Formula; Symmetry; System; Method; Remark; Result
InGaZnO4 quenched into the amorphous state at 3 K ps⁻¹; -; "In atom (neighbours O at 2.14, 2.18, 2.19, 2.41 and 2.43 Å; H at 1.78 Å; nearest metal Ga at 3.20 Å; 1.78 Å from the defect) at an O vacancy holding one H (charge -1; as H on metal; the missing O was bonded to 1 In, 1 Ga and 1 Zn; nearest metals Zn at 1.7 Å, In at 2.0 Å, Ga at 2.6 Å, Ga at 3.4 Å and Ga at 3.6 Å)"; LAK on r2SCAN geometries; "such values missed their lab check, which had only other elements; a learned potential made the glass; metals trap two of the electrons, and in HSE06 such forms are almost never as stable as charge +1"; "¹¹⁵In quadrupolar coupling constant C_Q -353 MHz; EFG asymmetry parameter η 0.16"
subsurface O migration toward the (10-11) surface of Ru; -; the most weakly bound atom of an adsorbed layer of 10.6 O atoms/nm² (7 per cell), with the others left on the surface, from its most stable site up to 2.15 Å deep to that on the surface; rev-vdW-DF2 + harmonic transition-state theory; "not checked against measurements; a host atom moved far off its site"; "log10 of the rate coefficient in 1/s at 200 °C 9.4; log10 of the rate coefficient in 1/s at 300 °C 10.0; log10 of the rate coefficient in 1/s at 400 °C 10.5"
surface step Rh(CH2CHCH2)(CO)2(ads) → Rh(CH2CHCH2)(CO)(ads) + CO(ads) on Al/Rh-terminated RhAl(110) with a preadsorbed H coverage of 7.9 nm⁻²; -; 1.01 nm² cell; harmonic transition-state theory on r2SCAN+rVV10//rev-vdW-DF2; "the same calculation in rev-vdW-DF2 missed its lab check on clean surfaces' barriers; may be too fast, as any rise to the separated fragments isn't counted"; "log10 of the forward rate coefficient in s⁻¹ at 200 °C 8.3; log10 of the forward rate coefficient in s⁻¹ at 300 °C 9.1; log10 of the forward rate coefficient in s⁻¹ at 400 °C 9.7; base-10 logarithm of the reaction probability per incident gas molecule at 300 °C, if not blocked by the layer 0.0"
reaction 5 Al(CH3CH(CH2)CH3)3(g) + NiCp2(g) → NiAl3(s) + 2 Al(CH3CH(CH2)CH3)2Cp(g) + 11 CH3C(CH2)CH3(g) + 11/2 H2(g); -; -; CCSD(T) with measured sublimation enthalpies and rev-vdW-DF2's formation energy of the solid; -; enthalpy of reaction at 298 K 4.57 eV
an O vacancy near the interface of GeO2 on Ge(001); -; 2.1 Å into the amorphous GeO2 from interface 1, total charge 0, reaction: Ge-Ge + H2O → Ge-OH + H-Ge; RPBE; "one path at one site in one model; not checked against measurements"; "IS energy referenced to the separated reactants, neutral site and gas-phase H2O 0.70 eV; final-state energy on the reaction path, measured from the unreacted neutral site and isolated H2O 1.52 eV"
one Pd atom adsorbed on α-cristobalite SiO2(101) with a surface F density of 4.9 nm⁻²; -; unreacted with the surface; rev-vdW-DF2; "the same calculation in r2SCAN+rVV10 missed its lab check; an atom lies within the surface"; energy gain on adsorption of an isolated atom, E(slab) + E(free atom) − E(adatom/slab) 0.60 eV
amorphous oxide with a metal composition of In:Ga:Zn = 2:1:3; -; "Zn atom (bonded to 4 O; 3.46 Å from the defect) at an O vacancy holding one H (charge +1; as H on metal; the missing O was bonded to 4 In; nearest metals In at 2.1 Å, In at 2.2 Å, In at 2.4 Å, In at 2.7 Å and Zn at 3.0 Å)"; r²SCAN; "not checked against measurements; a learned potential made the glass; without the cell's charged background, about 0.2 eV higher per unit of positive charge; with the core hole its sign may differ"; "initial-state Zn 1s core-level binding energy shift relative to the Zn average in the defect-free film 0.05 eV; Zn 1s BE shift (initial state only, same atom, defective minus pristine) 0.06 eV"
gaseous ZnEtPh; -; name: ethyl(phenyl)zinc; binary-encounter-Bethe (BEB) theory on G0W0 levels//ωB97X-D3(BJ); not checked against measurements; "electron-impact TICS at 10 eV 0.487 Å²; electron-impact TICS at 12 eV 1.63 Å²; electron-impact TICS at 15 eV 4.28 Å²; electron-impact TICS at 20 eV 9.24 Å²; electron-impact TICS at 30 eV 16.4 Å²; electron-impact TICS at 50 eV 22.1 Å²"
ferroelectric Pca2_1 Hf0.5Zr0.5O2(001) film sandwiched between W(110) electrodes under short-circuit conditions; -; 8 cation planes thick, ordered alloy, bcc W strained to fit the film, abrupt single-domain model, polarization counted from cubic fluorite, with Mg in place of all the outermost cations and 1 O removed for each outermost cation at its top interface, polarized away from the top interface; RPBE on r2SCAN+rVV10 geometries; "the same calculation in HSE06 missed its lab check; the film became distorted at an interface"; "electron injection barrier at the electrode from which the polarization points away 2.48 eV; φBn at the interface where P points from the film into the electrode 1.73 eV; hole Schottky barrier height with polarization pointing away from the interface 1.70 eV; p-type SBH (polarization into the interface) 2.45 eV"
AlInP2; P-4m2, tetragonal; interstitial Pt, in the growth that favours it most, with chemical potentials relative to the elements of -1.34 eV for Pt; r2SCAN with HSE06 band edges; "a lower state may be missing; the defect may not keep this charge in a larger cell; an unsure finite-size correction; not checked against measurements"; E_form at the VBM (q = +3) 2.70 eV
InP (F-43m) with F on 3.12% of the P sites (6.1×10²⁰ cm⁻³); -; periodic array of neutral dopants, at the undoped r2SCAN+rVV10 lattice, site symmetry mm2, no spin-orbit coupling; HSE06 on r2SCAN geometries; "not checked against measurements; another form is close in energy, and other methods may prefer it"; "doping-induced valence band edge shift (aligned at the host cores) -0.063 eV; remaining spectral weight at the top of the valence band 88 %; fraction of the valence band edge state on fluorine 0.3 %; dopant-induced CB edge shift (host-core reference) 0.168 eV; unfolded spectral weight of the conduction band minimum 82 %; F-projected weight of the conduction-band edge 0.1 %"
amorphous In-Ga oxide (In:Ga = 1:5); -; "Ga atom (bonded to 4 O; to 5 O without the defect; 2.37 Å from the defect) at an O vacancy (charge 0; the missing O was bonded to 3 Ga; nearest metals Ga at 1.9 Å, Ga at 2.2 Å, Ga at 2.4 Å, Ga at 2.6 Å and Ga at 3.9 Å)"; r²SCAN; "such values missed their lab check; a learned potential made the glass"; "gallium-71 quadrupolar coupling C_Q 27.0 MHz; EFG asymmetry parameter η 0.36"
ZrSiO4; I41/amd; F on O's site next to a vacancy of O, charge -1, atom: F with 2 Zr at 2.09 to 2.28 Å, 1 O at 2.42 Å and 1 Si at 2.42 Å, part of the defect; r2SCAN ΔSCF; such values missed their lab check, which had only other elements; "F 1s core-level shift with respect to F_O in the +1 charge state -3.54 eV; initial-state component of the F 1s XPS chemical shift, referenced to fluorine substituting for oxygen in the +1 charge state -2.82 eV; core-hole screening contribution to the F 1s binding-energy shift with respect to substitutional F_O with charge +1 -0.72 eV"
InAl3P4; P-43m; interstitial Ru, an ordered alloy; r2SCAN with HSE06 band edges; a lower state may be missing; "ZPL (h⁺ capture at q = 0) 1.28 eV; lattice relaxation energy for hole capture by the 0 charge state 0.22 eV; average phonon energy ⟨ħω⟩ for hole trapping at a defect of charge 0 33 meV; lower limit of the Huang-Rhys parameter for hole capture at q = 0 6.5; classical barrier ΔEb for non-radiative hole capture in the 0 charge state 1.32 eV; emission linewidth at room temperature for hole capture by the 0 charge state 0.27 eV"
gaseous GeCp(OH); -; name: (cyclopentadienyl)(hydroxo)germanium; binary-encounter-Bethe (BEB) theory on G0W0 levels//ωB97X-D3(BJ); not checked against measurements; "rate coefficient for ionization by electron impact (Maxwell–Boltzmann distribution, k_BT_e = 2 eV) 7.6e-16 m³/s; rate coefficient for ionization by electron impact (Maxwell–Boltzmann distribution, k_BT_e = 3 eV) 5.1e-15 m³/s; rate coefficient for ionization by electron impact (Maxwell–Boltzmann distribution, k_BT_e = 5 eV) 2.9e-14 m³/s; rate coefficient for ionization by electron impact (Maxwell–Boltzmann distribution, k_BT_e = 10 eV) 1.3e-13 m³/s"
intermediate 2 for H3O⁺-promoted hydrolysis of the Si–N bond of Si(NH2)2(OH)–NHSiH3, a cluster model of silicon nitride, in water; -; "4 further explicit waters, etchant at 1 mol/L, associative path; at this point: adduct"; ωB97M-V/SMD//B3LYP-D4; -; "Wiberg bond order (WBO) of the silicon–nitrogen bond to the leaving group 0.76; IAO atomic charge at the Si centre 1.76 e; IAO partial charge of the leaving nitrogen atom -1.18 e"
the reaction MoOCl4* + Al* → MoOCl3* + AlCl* on Mo(321) precovered with 5.4 Al per nm²; -; 1.11 nm² cell; optB88-vdW//rev-vdW-DF2; "the same calculation in rev-vdW-DF2 missed its lab check on clean surfaces' barriers; the clean surface's value is doubtful; only an estimate, as no saddle converged"; TS energy shift, covered minus clean surface, gas-referenced 2.45 eV
clean GaN(10-10); -; ordered monolayer of the thiol C6H5F9S (R-SH → RS* + H*, R = 1H,1H,2H,2H-perfluorohexyl, H* on a surface anion), 3.04 molecules per nm², 1 per cell; BEEF-vdW on rev-vdW-DF2 geometries; not checked against measurements; energy change per molecule on reaction of the gas with the uncoated surface (negative if energy is released) -3.05 eV
bixbyite yttrium(III) oxide; -; Fe dopant on an Y site, charge +2, spin 3/2, on the Y site with 6 O at a mean 2.28 Å, about S6 symmetry, nucleus: Fe with 6 O at 1.94 Å, part of the defect and with the most spin; HSE06; "transition-metal guests' couplings missed their lab check; the orbital term is left out, and may be large"; "⁵⁷Fe isotropic HFC constant -14.1 MHz; anisotropic ⁵⁷Fe hyperfine coupling constant b (A∥ = a + 2b) 0.47 MHz"
an O vacancy with 2 N in place of 2 O beside it near the interface of amorphous Al2O3 on amorphous InGaZnO4; -; 2.4 Å into the amorphous InGaZnO4 from interface 1; HISS; "one site in one model; a nearby site is lower; a lower state of another sort isn't counted; a lower structure may be missing; involves a charge at which two N have bonded as N2 or its anion; the defect moves or rebonds away from this site; includes a wider rearrangement of the stack; not checked against measurements"; passivation energy E_pass with N2 and O2 molecules as atom reservoirs, negative for exothermic, at mid-gap EF of amorphous InGaZnO4 3.28 eV
polar orthorhombic (Pca21) Hf0.5Zr0.5O2 with Sr on 3.12% of the cation sites and compensating vacancies on 1.56% of the O sites; -; (001) film at +3% biaxial strain, one quasi-random Zr16Hf15SrO63 cell, uniform polarization reversal with the polar and spacer layers swapping roles; r2SCAN+rVV10; not checked against measurements; "energy of the polarization-reversed state with respect to the starting state, for a fixed dopant arrangement 7.5 meV per formula unit; switched charge density along c divided by two (Ps) 36.7 μC cm⁻²"
an Al vacancy near the interface of pseudomorphic Al0.5Ga0.5N on GaN(0001); -; 1.6 Å into the Al0.5Ga0.5N from interface 1, the Ga face, (0001), of GaN against Al0.5Ga0.5N, at a site bonded to 4 N; HSE06; "one site in one model; a broken-symmetry spin state"; "net spin polarization N↑ − N↓ in charge state +1 0.00 μB; smallest N-N interatomic distance across the vacant site (charge state +1) 3.53 angstrom; highest Hirshfeld atomic spin density, on N, q = +1 0.76 μB"
RuSi (ruthenium monosilicide); Pm-3m, cubic; under a constant hydrostatic pressure of 8 GPa, in tension along [111], other stresses relaxed, stress and strain counted from the hydrostatic state; r²SCAN; -; "ε_trans along [1-10] at ε_axial = +1% -0.4 %; ε_trans along [1-10] at ε_axial = +2.5% -0.8 %; ε_trans along [1-10] at ε_axial = +5% -1.6 %; ε_trans along [1-10] at ε_axial = +7.5% -2.2 %"
a-La2Hf2O7; -; reaction Hf-O + H2 → Hf-H + H-O of one molecule with one Hf-O bond, lowest found in a search over such bonds; rev-vdW-DF2 on r2SCAN+rVV10 geometries; "the same calculation in r2SCAN+rVV10 missed its lab check on reaction energies; a learned potential made the glass; the search is unsure in glasses with a metal; the energy may include a settling of the glass"; reaction energy relative to the gas-phase molecule and the pristine glass (negative = exothermic) 0.09 eV
4H-carborundum; -; Mn dopant on a Si site, 4H polytype, quasi-cubic (k) Si site, charge -1, 4 unpaired electrons, no free-carrier scattering, 1e20 defects/cm³; PBEsol (partly with r2SCAN force constants) + T-matrix and Boltzmann transport; "the same calculation in r2SCAN missed its lab check on dopants that give free carriers; the defect's scattering is probably a little low; leaves out scattering by the defect's spin or reorientation; rough, as its electronic state depends on the k-points; rough, as an atom is too loosely held to be harmonic; sensitive to a small gap between the defect's levels"; "⟨τph-def⁻¹⟩ at 2 THz (IFC perturbation only) 53 ns⁻¹; ⟨τph-def⁻¹⟩ at 3 THz (IFC perturbation only) 46 ns⁻¹; ⟨τph-def⁻¹⟩ at 4 THz (IFC perturbation only) 45 ns⁻¹; ⟨τph-def⁻¹⟩ at 6 THz (IFC perturbation only) 150 ns⁻¹; ⟨τph-def⁻¹⟩ at 8 THz (IFC perturbation only) 150 ns⁻¹; ⟨τph-def⁻¹⟩ at 12 THz (IFC perturbation only) 110 ns⁻¹"
Nb2N (niobium subnitride); P-31m, trigonal; interstitial W; RPBE on r2SCAN geometries; not checked against measurements; heat of solution of W from bulk tungsten 6.46 eV
reaction Rh(CH2CHCHCH2)(Cp)* → Rh(Cp)* + CH2CHCHCH2* on Rh(111) precovered with 7.6 CO per nm²; -; 1.57 nm² cell; harmonic transition-state theory on rev-vdW-DF2; "this method missed its lab check on clean surfaces' barriers; a lower path may have been missed; DFT didn't follow the whole path; may be too fast, as any rise to the separated fragments isn't counted"; base-10 logarithm of the reaction probability per incident gas molecule at 300 °C, if not blocked by the layer 0.0
yttrium and tantalum co-doped Hf0.5Zr0.5O2, antipolar orthorhombic phase (Pbca), at 6.25% and 6.25% of cation sites, respectively; -; clamped to the polar phase's (001) plane at 0% biaxial strain, in its own lowest orientation, one quasi-random Hf14Zr14Y2Ta2O64 cell; HSE06 on r2SCAN+rVV10 geometries; not checked against measurements; calculated energy band gap (counting any defect levels) 5.34 eV
C (carbon); Fd-3m, cubic; defect pair of a substitutional As dopant and a substitutional Be dopant, charge +1, atom: Be with 6 C at 1.64 to 1.95 Å and 1 As at 1.97 Å, part of the defect; HSE06 ΔSCF on r2SCAN geometries; "such values missed their lab check, which had only other elements; one k-point can split like atoms by about 0.3 eV"; Be 1s core-level shift with respect to Be_C in the -2 charge state 8.04 eV
amorphous indium gallium zinc oxide (In:Ga:Zn = 10:1:1 in atomic ratio) with interstitial fluorine; -; -; HSE06 (relaxed in HSE06); "a learned potential made the glass; not checked against measurements; a lower hop is often missed; one hop doesn't show how mobile it is; the sites that gave a value needn't be typical"; site-to-site standard deviation of the lowest single-hop migration barrier of F in charge state -1 0.51 eV
W(110) slab with a single Zr-for-W substitution at 2.2 Å depth; -; -; RPBE on rescaled rev-vdW-DF2 geometries; the same calculation in rev-vdW-DF2 missed its lab check on pure metals; "energy to replace one tungsten atom with zirconium using the elemental solids as reservoirs 0.06 eV; segregation energy E_seg with respect to the same type of site at a depth of 4.4 Å (negative if this site is favoured) 0.06 eV"
the sublimation Li2(C10H18N3)2(s) → Li2(C10H18N3)2(g) (C10H18N3 has SMILES CN(C)Cc1ccc(CN(C)C)[n-]1); -; molecular crystal, space group P21/c, 4 formula units per primitive cell; r2SCAN+rVV10//rev-vdW-DF2; the same calculation in rev-vdW-DF2 missed its lab check on differences between like compounds; "static-lattice sublimation energy 141.1 kJ/mol; heat of sublimation at 298 K (approximated as static energy − 2RT) 136.2 kJ/mol"